Simulation summary

We ran DFT-HSE06 on the Cu(Zn) defect (3-fold site) in MgZn2WO6 (magnesium zinc tungsten oxide) (R3) (1/8 substitution) (remark: doubtful: it includes the strain energy of another functional's geometry) and found that its substitution energy is 2.14 eV.
When the Mn(Ti) defect in Ti-Pt-Ni compound Ti2Pt3Ni3 (Pmmm) (1/8 substitution) is calculated with r²SCAN+rVV10 (remark: doubtful: it includes the strain energy of another functional's geometry), the substitution energy is 0.94 eV.